Calculated properties

Task: estimate the r2SCAN meta-GGA result for Au replacing Ag in AgCo7 (space group P1) (1 in 4).
Answer: DOS near E_F (about ±0.4 eV) 0.790 states/eV per atom, spin polarization near the Fermi level -66.13 %, total spin magnetic moment of the cell 50.46 μ_B and largest on-site spin moment 1.943 μ_B

Task: estimate the DFT-LDA result for a neutral Al monovacancy in AlAs3GaIn (space group P3m1) (24-atom cell).
Answer: calculated E_LUMO − E_HOMO 0.000 eV

Q: What does HSE06 hybrid DFT give for the (110) surface of HfGe2 (space group Cmcm) (14.7 Å film)?
A: The WF is 3.30 eV.

Task: estimate the GGA-PBEsol result for the (11-20) surface of Sn3Ge4C (space group P3m1) (10.1 Å film).
Answer: WF 4.52 eV

Task: estimate the r2SCAN+rVV10 result for Ni replacing Pt in Ir2Pt (space group I4/mmm) (1 in 9).
Answer: DOS near E_F (about ±0.4 eV) 1.102 states/eV per atom, spin polarization near the Fermi level 0.56 % and largest on-site spin moment 0.935 μ_B

Q: What does SCAN give for Ru replacing W in 2H-tungsten disulfide (1 in 8) (remark: doubtful: the moment doesn't fit the electron count, so bands are partly filled on this k-mesh)?
A: The total spin magnetic moment of the cell is 1.253 μ_B and the largest on-site spin moment is 0.487 μ_B.

Task: estimate the PBEsol+DMFT result for a (110) film of CoGaGe (about 10 Å thick (on the ordered crystal's own axes)).
Answer: largest long-lived d-shell local moment in the paramagnetic state 0.216 μ_B, largest instantaneous d-electron local moment 1.401 μ_B and quasiparticle mass enhancement factor m*/m_b 1.305

Task: estimate the SevenNet-l3i5 (machine-learned potential) result for W replacing Hf in Al4C6Hf2Nb (space group R-3m) (1 in 8).
Answer: substitution energy 2.66 eV

Task: estimate the r2SCAN+rVV10 result for a (001)-oriented Ge2Sn surface (space group Imma) (9.0 Å film, hydrogen-capped).
Answer: conduction band minimum below the vacuum level 3.86 eV

Q: What does rVV10 give for a sheet of Al2Se3 (space group P3m1) (1 layer)?
A: The hole effective mass (harmonic mean over directions) is 0.440 mₑ.

Task: estimate the GGA-PBEsol result for a neutral Rh vacancy in RhBi4 (space group C2/m) (30-atom cell).
Answer: DOS near E_F (about ±0.4 eV) 0.542 states/eV per atom

Task: estimate the HSE06 hybrid DFT result for neutral interstitial O in Au3Ba2 (space group R-3m) (35-atom cell, Au-rich) (remark: doubtful: it includes the strain energy of another functional's geometry).
Answer: defect formation enthalpy ΔH_f -3.13 eV

Q: What does r2SCAN meta-GGA give for a neutral Pt vacancy (next to 5 Pt, 4 Sc and 3 Si) in Sc3Pt7Si4 (space group P-1) (28-atom cell)?
A: The DOS near E_F (about ±0.4 eV) is 0.431 states/eV per atom.

Q: What does r2SCAN meta-GGA give for a (110)-oriented MgRhRuSi surface (space group F-43m) (12.6 Å film)?
A: The WF is 4.34 eV.

Task: estimate the r2SCAN meta-GGA result for a (110)-oriented MgNbPt2 surface (space group P4/mmm) (10.1 Å film).
Answer: DOS near E_F (about ±0.2 eV) 0.579 states/eV per atom

Task: estimate the HSE06 hybrid DFT result for Br replacing Te in ordered CsNa0.5Li0.5Te (space group P-4m2) (1 in 8).
Answer: calculated max. energy gap near E_F 2.713 eV and calculated E_LUMO − E_HOMO 0.000 eV